With r2SCAN, we obtain for migration of the Fe interstitial in tetragonal Hf1 O4 Si1 in I4_1/amd (path: the lowest for long-range travel along one line, charge +3) (remark: the supercell may bias an open shell's anisotropy; not checked against measurements) a slope of the migration barrier with tensile biaxial strain in the (001) plane of -49 meV/% and a slope of the migration barrier with tensile strain under uniaxial stress along [100] of -23 meV/%.